Task: estimate the evGW0@r²SCAN result for orthorhombic GaNbF₈ in #38 (at the lattice parameters of InNbF₈).
Answer: calculated smallest direct gap 8.582 eV and median energy of the optical transitions 15.71 eV